Computed values

[DFT-PBE] Sc3Ga2N5 (Immm): density = 5.289 g/cm³, mean distance to the nearest neighbour = 2.171 Å, lattice constant a = 3.126 Å, lattice constant b = 4.492 Å, lattice constant c = 15.40 Å, mean distance from Ga to its 6 nearest neighbours = 2.180 Å
[DFT-PBE] cubic W3In (Fm-3m): density = 16.13 g/cm³, mean distance to the nearest neighbour = 2.814 Å, lattice constant a = 6.499 Å, mean distance from W to its 8 nearest neighbours = 2.814 Å, mean distance from In to its 8 nearest neighbours = 2.814 Å
[DFT-PBEsol] triclinic Zn4Si3GeN8 (P1): density = 5.228 g/cm³, mean distance to the nearest neighbour = 1.823 Å, lattice constant a = 5.068 Å, lattice constant b = 5.290 Å, lattice constant c = 6.285 Å, mean distance from Ge to its 4 nearest neighbours = 1.853 Å
[DFT-PBEsol] monoclinic Nb2YLaO8 (C2): density = 5.844 g/cm³, mean distance to the nearest neighbour = 1.963 Å, lattice constant a = 7.119 Å, lattice constant b = 11.16 Å, lattice constant c = 5.111 Å, β of the conventional cell = 130.7 °
[DFT-r2SCAN] monoclinic AlInP2 (Cm): density = 3.689 g/cm³, mean distance to the nearest neighbour = 2.409 Å, lattice constant a = 20.87 Å, lattice constant b = 4.005 Å, lattice constant c = 6.582 Å, β of the conventional cell = 90.01 °
[DFT (LDA)] orthorhombic GaInSc6N8 (Immm): density = 5.414 g/cm³, mean distance to the nearest neighbour = 2.187 Å, lattice constant a = 6.205 Å, lattice constant b = 6.271 Å, lattice constant c = 8.929 Å, mean distance from In to its 6 nearest neighbours = 2.260 Å
[DFT (LDA)] rhombohedral ScAlO3 (scandium aluminate) (R3c): density = 4.193 g/cm³, mean distance to the nearest neighbour = 1.898 Å, lattice constant a = 5.031 Å, lattice constant c = 13.00 Å, mean distance from Sc to its 6 nearest neighbours = 2.111 Å [experiment: ScAlO3 (perovskite, Pnma): density = 4.28 g/cm³]
[DFT-PBEsol] monoclinic TiZrPbCaO6 (Pm): density = 6.014 g/cm³, mean distance to the nearest neighbour = 2.012 Å, lattice constant a = 4.308 Å, lattice constant b = 3.928 Å, lattice constant c = 7.870 Å, β of the conventional cell = 90.22 °